r2SCANh gives Ga4SnO8 [C2/m] an optical dielectric constant of 3.48, a frequency of the lowest-lying optic mode at the zone centre of 107 cm-1 and a highest Γ-point phonon frequency including LO–TO splitting of 794 cm-1.
r2SCAN+U gives the (01-12) surface plane of CdNiF6 [R-3] (non-spin-polarized) an E_surf of 0.38 J m⁻².
r2SCAN+rVV10 predicts that Ga2MoO6 [P4_2/mnm] has a cell volume per atom of 10.2 Å³/atom.
r2SCAN predicts that Ba2(CN2)F2 [P-3m1] has a formation enthalpy of -2.32 eV per atom.